Crystal; Theory; Shortest distance across [Å]; Interface dipole [eV]
Fm3̄m ZrB₁₂ (111) grown on P3̄c1 Mg₄Ta₂O₉ (0001); r2SCAN+rVV10; 1.54; 3.13
P6₃/mmc Zr (0001) grown on Pnma Sb₂Se₃ (100); r2SCAN+rVV10; 2.58; -0.250